DFT results

* oxygen vacancy (V_O) close to the interface between amorphous Hf0.5Zr0.5O2 and amorphous SiO2, 1.9 Å into the amorphous SiO2 from interface 1, total charge 0, reaction: Si-Si + H2 → Si-H + H-Si: HISS (remark: one path at one site in one model; may include a change elsewhere in the stack; not checked against measurements) initial-state energy relative to the isolated neutral site and gas-phase H2 0.09 eV, energy of the transition state with respect to the neutral site plus free H2 3.03 eV, final-state energy, E_FS, with the bare neutral site and H2 in the gas phase as the energy zero 0.59 eV